{"formula": "trigonal Fe₂Ga₂S₅", "sg": "P3̄m1, no. 164", "case": "under uniaxial strain of +2.4% in the [112̄0] direction, other dimensions fixed", "xc": "optB86b-vdW", "remark": "not the ground state", "net moment [μB/atom]": 0.82}
{"formula": "monoclinic AlGaTeSe₂", "sg": "Cm, no. 8", "xc": "PET-MAD-S 1.6+D3(BJ) (machine-learned potential)", "volume [Å³/atom]": 24.9}
{"formula": "tetragonal Fr₂AgScBr₂Cl₄", "sg": "I4/mmm, no. 139", "xc": "optB86b-vdW", "volume [Å³/atom]": 30.1}
{"formula": "trigonal Ba₃S₂Te", "sg": "P3̄m1, no. 164", "xc": "r²SCAN", "volume [Å³/atom]": 36.5}
{"formula": "triclinic In₄Ga₂AsP₃Sb₂", "sg": "P1, no. 1", "xc": "GGA-PBEsol", "volume [Å³/atom]": 26.7}
{"formula": "CsCl-type RhAl", "xc": "r²SCAN", "volume [Å³/atom]": 13.2}
{"formula": "rhombohedral CoIr₃Sb₄Te₄", "sg": "R3, no. 146", "xc": "PET-OMat-S (machine-learned potential)", "volume [Å³/atom]": 22.2}
{"formula": "tetragonal Pd₂Cu₂Zn", "sg": "I4/mmm, no. 139", "xc": "HSE06", "calculated band gap [eV]": 0.00}
{"formula": "Ba2ZrFeO6", "sg": "Fm-3m", "xc": "PET-OMat-S (machine-learned potential)", "bulk modulus [GPa]": 98}
{"formula": "orthorhombic Sr₂CdPSb", "sg": "Cmc2₁, no. 36", "case": "in the Sr₂CdAsSb lattice", "xc": "HSE06", "lowest optical phonon at the zone centre (negative if imaginary) [cm⁻¹]": 51.78}
{"formula": "trigonal Na₃Ta₂BiO₉", "sg": "P3̄m1, no. 164", "xc": "vdW-DF-C09", "calculated band gap [eV]": 1.82}
{"formula": "LaAu2InO4", "sg": "P-3m1", "xc": "SevenNet-0 (machine-learned potential)", "volume [Å³/atom]": 17.7}
{"formula": "Ti2Rh2SbAs", "sg": "P-4m2", "xc": "GGA-PBEsol", "remark": "doubtful", "static permittivity": 27.1}
{"formula": "orthorhombic AlB₂N₃", "sg": "Imm2, no. 44", "case": "-0.5% axial strain in the [010] direction", "xc": "GGA-PBEsol", "remark": "without LO-TO splitting", "top optical phonon [cm-1]": 945}
{"formula": "PtAu2", "sg": "C2/m", "case": "+2.4% uniaxial strain along [100]", "xc": "HSEsol", "calculated band gap [eV]": 0.00}
{"formula": "In4GaAs2Sb3", "sg": "R3m", "xc": "TM", "remark": "doubtful: it includes the strain energy of another functional's geometry", "energy of formation [eV/atom]": -0.07}
{"formula": "rhombohedral ordered In₀.₆Al₀.₄P₀.₄Sb₀.₆", "sg": "R3m, no. 160", "xc": "PET-OMAD-S (machine-learned potential)", "shear modulus (Hill average) [GPa]": 22.12, "Young's modulus (Hill average) [GPa]": 58.10, "elastic constant C11 [GPa]": 81.72, "elastic constant C12 [GPa]": 34.75, "elastic constant C13 [GPa]": 33.56, "elastic constant C33 [GPa]": 101.7}
{"formula": "tetragonal ordered In₀.₈Ga₀.₂As₀.₈Sb₀.₂", "sg": "I4̄m2, no. 119", "case": "+1.5% (001) biaxial strain", "xc": "r²SCAN", "lowest optical phonon at the zone centre (negative if imaginary) [cm⁻¹]": 38.47}
{"formula": "monoclinic TiNi₃Pt", "sg": "Cm, no. 8", "xc": "GGA-PBEsol", "longitudinal speed of sound in a polycrystal [km/s]": 5.381, "transverse speed of sound in a polycrystal [km/s]": 2.628, "elastic Debye temperature [K]": 381.9}
{"formula": "rhombohedral Sc₂SiTe", "sg": "R3m, no. 160", "case": "in the Sc₂GeTe lattice", "xc": "GGA-PBEsol", "resistivity from phonons at 300 K (in the basal plane) [μΩ cm]": 34.20, "resistivity from phonons at 300 K (along c) [μΩ cm]": 29.14, "electron-phonon coupling constant λ": 0.188, "electrons' mean free path at 300 K [nm]": 11.60}
{"formula": "orthorhombic Ca₂PdO₄", "sg": "Cmmm, no. 65", "xc": "GGA-PBEsol", "static permittivity": 10.6}
{"formula": "MnZnSi", "sg": "I4/mmm", "xc": "PET-OMat-S (machine-learned potential)", "volume [Å³/atom]": 13.8}
{"formula": "trigonal GaAu₂Cu₉", "sg": "P3̄m1, no. 164", "xc": "MACE-MPA-0 (machine-learned potential)", "lowest optical phonon at the zone centre (negative if imaginary) [cm⁻¹]": 62.86}
{"formula": "rhombohedral ordered GaSe₀.₅S₀.₅", "sg": "R3m, no. 160", "case": "under uniaxial strain of +1% in the [11̄00] direction, other dimensions fixed", "xc": "r2SCAN+D3(BJ)", "calculated band gap [eV]": 1.53}